{"formula": "monoclinic CsRb2Ir3Se6", "sg": "Cm", "xc": "DFT-PBEsol", "remark": "doubtful", "low-frequency dielectric constant": 12}
{"formula": "tetragonal Na2GeN2", "sg": "I4/mmm", "xc": "GAM", "remark": "doubtful", "low-frequency dielectric constant": 9}